Simulation summary

We ran HSE06 on a neutral Va_O center (site 7 of 7) in MgZn6O7 (No. 8) (28-atom supercell, elemental reference states) and found that its ΔE_f is 4.95 eV. We ran PBEsol on a neutral Rh_Mg center in MgTiIrRh (No. 216) (32-atom supercell, elemental reference states) and found that its ΔE_f is 1.98 eV. We ran PET-OMat-S+D3(BJ) (machine-learned potential) on a neutral Va_P center (site 2 of 6) in In3AlNP3 (No. 160) (48-atom supercell, elemental reference states) and found that its ΔE_f is 3.38 eV. We ran r²SCAN on HfCuZn (11-20) (No. 187) (film thickness 8.6 Å) and found that its electron work function is 4.50 eV.